SmMoO4F (P2_1/c, no. 14); r2SCAN; F 2p electron count per atom (filled states): 5.6; occupied F 2p band center relative to the valence band maximum: -2.17 eV
RbNpS2 (R-3m, no. 166); r²SCAN+rVV10; Rb 4p electron count per atom (filled states): 6.0; occupied Rb 4p band center relative to the valence band maximum: -11.98 eV; Np 6d electron count per atom (filled states): 1.9; Np 5f electron count per atom (filled states): 4.2; occupied Np 5f band center relative to the valence band maximum: -0.70 eV; S 3p electron count per atom (filled states): 4.8
NdPd2Ge2 (I4/mmm, no. 139); r2SCAN; Nd 5d electron count per atom (filled states): 2.1; occupied Nd 5d band center relative to the Fermi level: -2.35 eV; Pd 4d electron count per atom (filled states): 9.3; occupied Pd 4d band center relative to the Fermi level: -3.44 eV; Ge 4s electron count per atom (filled states): 1.3; occupied Ge 4s band center relative to the Fermi level: -9.13 eV
LaCu2SnSb (P4/nmm, no. 129); r2SCAN; Sb 5p electron count per atom (filled states): 3.9; occupied Sb 5p band center relative to the Fermi level: -3.64 eV
Na3CdSbSe4 (P21/c); r²SCAN+rVV10; Cd 4d electron count per atom (filled states): 10; occupied Cd 4d band center relative to the valence band maximum: -7.77 eV; Sb 5s electron count per atom (filled states): 1.8; occupied Sb 5s band center relative to the valence band maximum: -8.44 eV; Sb 5p electron count per atom (filled states): 2.6; Se 4p electron count per atom (filled states): 5.0
Ti2V4Au3C3 (C2/c, no. 15); r2SCAN; C 2p electron count per atom (filled states): 3.3; occupied C 2p band center relative to the Fermi level: -4.29 eV
Ca2MgAg3Sn4 (P-4m2, no. 115); r2SCAN; Ag 4d electron count per atom (filled states): 9.8; occupied Ag 4d band center relative to the Fermi level: -5.17 eV; Sn 5s electron count per atom (filled states): 1.6; occupied Sn 5s band center relative to the Fermi level: -7.32 eV; Sn 5p electron count per atom (filled states): 3.5; occupied Sn 5p band center relative to the Fermi level: -2.43 eV
Li2S (Pnma); r2SCAN; S 3p electron count per atom (filled states): 5.4; occupied S 3p band center relative to the valence band maximum: -1.56 eV
AgZn8 (I4/mmm); r2SCAN; Ag 4d electron count per atom (filled states): 9.9; occupied Ag 4d band center relative to the Fermi level: -5.74 eV; Zn 3d electron count per atom (filled states): 10; occupied Zn 3d band center relative to the Fermi level: -8.00 eV
SrIn(PO4)2 (C2/m, no. 12); r2SCAN; In 5s electron count per atom (filled states): 0.5; occupied In 5s band center relative to the Fermi level: -6.32 eV; In 5p electron count per atom (filled states): 0.7; occupied In 5p band center relative to the Fermi level: -4.71 eV; P 3p electron count per atom (filled states): 1.0; occupied P 3p band center relative to the Fermi level: -4.63 eV
K2MnI2Br4 (C2/m); r²SCAN+U+rVV10; Br 4p electron count per atom (filled states): 5.5; occupied Br 4p band center relative to the Fermi level: -1.98 eV
Pt2SbTe3 (P-3m1, no. 164); r²SCAN+rVV10; Pt 5d electron count per atom (filled states): 8.8; occupied Pt 5d band center relative to the Fermi level: -4.07 eV; Sb 5s electron count per atom (filled states): 1.8; occupied Sb 5s band center relative to the Fermi level: -9.15 eV; Sb 5p electron count per atom (filled states): 3.3; occupied Sb 5p band center relative to the Fermi level: -3.12 eV
SrCa3Rh (P-1, no. 2); r2SCAN; Rh 4d electron count per atom (filled states): 9.1; occupied Rh 4d band center relative to the Fermi level: -1.85 eV
Sc5Sn3As (P6_3/mcm, no. 193); r2SCAN; Sc 3d electron count per atom (filled states): 1.9; occupied Sc 3d band center relative to the Fermi level: -1.80 eV; Sn 5s electron count per atom (filled states): 1.4; occupied Sn 5s band center relative to the Fermi level: -7.59 eV; Sn 5p electron count per atom (filled states): 3.3; occupied Sn 5p band center relative to the Fermi level: -2.30 eV
HfSnO3 (R-3, no. 148); r²SCAN+rVV10; Hf 5d electron count per atom (filled states): 1.7; occupied Hf 5d band center relative to the valence band maximum: -4.78 eV; Sn 5s electron count per atom (filled states): 1.6; occupied Sn 5s band center relative to the valence band maximum: -4.55 eV; Sn 5p electron count per atom (filled states): 1.1; occupied Sn 5p band center relative to the valence band maximum: -3.57 eV
Nb3Fe8Ir (P3m1); r2SCAN; Nb 4d electron count per atom (filled states): 4.3; occupied Nb 4d band center relative to the Fermi level: -2.60 eV; Fe 3d electron count per atom (filled states): 6.7; occupied Fe 3d band center relative to the Fermi level: -2.69 eV; Ir 5d electron count per atom (filled states): 8.0; occupied Ir 5d band center relative to the Fermi level: -3.20 eV
BaAlSi5O2N7 (P1, no. 1); r2SCAN; Ba 5p electron count per atom (filled states): 6.0; occupied Ba 5p band center relative to the valence band maximum: -12.06 eV; Al 3p electron count per atom (filled states): 0.8; occupied Al 3p band center relative to the valence band maximum: -4.13 eV; Si 3p electron count per atom (filled states): 1.1; occupied Si 3p band center relative to the valence band maximum: -5.06 eV
Sr2Rh4PdSb3 (P-4m2, no. 115); r2SCAN; Rh 4d electron count per atom (filled states): 8.6; occupied Rh 4d band center relative to the Fermi level: -2.52 eV; Pd 4d electron count per atom (filled states): 9.4; occupied Pd 4d band center relative to the Fermi level: -2.78 eV; Sb 5s electron count per atom (filled states): 1.6; occupied Sb 5s band center relative to the Fermi level: -10.24 eV
AgZn2GaSe4 (Pm); r2SCAN; Ag 4d electron count per atom (filled states): 9.8; occupied Ag 4d band center relative to the Fermi level: -3.66 eV; Zn 3d electron count per atom (filled states): 10; occupied Zn 3d band center relative to the Fermi level: -7.41 eV; Ga 4s electron count per atom (filled states): 1.1; occupied Ga 4s band center relative to the Fermi level: -8.15 eV
FePt5Ag2 (I4/mmm, no. 139); r2SCAN; Fe 3d electron count per atom (filled states): 6.4; occupied Fe 3d band center relative to the Fermi level: -4.10 eV; Pt 5d electron count per atom (filled states): 9.0; occupied Pt 5d band center relative to the Fermi level: -3.32 eV; Ag 4d electron count per atom (filled states): 9.8; occupied Ag 4d band center relative to the Fermi level: -4.49 eV
Ag2GaSn (P2_1/m, no. 11); r2SCAN; Ag 4d electron count per atom (filled states): 9.7; occupied Ag 4d band center relative to the Fermi level: -5.32 eV; Ga 4s electron count per atom (filled states): 1.5; occupied Ga 4s band center relative to the Fermi level: -5.98 eV; Ga 4p electron count per atom (filled states): 2.2; occupied Ga 4p band center relative to the Fermi level: -3.36 eV
La12In3Bi (P4/mmm, no. 123); r2SCAN; In 5p electron count per atom (filled states): 2.2; occupied In 5p band center relative to the Fermi level: -1.17 eV; Bi 6s electron count per atom (filled states): 1.6; occupied Bi 6s band center relative to the Fermi level: -11.06 eV; Bi 6p electron count per atom (filled states): 3.5; occupied Bi 6p band center relative to the Fermi level: -2.79 eV
Pu3Al (Pm-3m, no. 221); r2SCAN; Pu 6d electron count per atom (filled states): 2.2; occupied Pu 6d band center relative to the Fermi level: -1.70 eV; Pu 5f electron count per atom (filled states): 5.4; occupied Pu 5f band center relative to the Fermi level: -1.05 eV; Al 3p electron count per atom (filled states): 1.7; occupied Al 3p band center relative to the Fermi level: -1.35 eV
BaCu2Zn3 (P6/mmm); r2SCAN; Ba 5p electron count per atom (filled states): 6.0; occupied Ba 5p band center relative to the Fermi level: -13.42 eV; Cu 3d electron count per atom (filled states): 9.8; occupied Cu 3d band center relative to the Fermi level: -3.07 eV; Zn 3d electron count per atom (filled states): 10; occupied Zn 3d band center relative to the Fermi level: -7.45 eV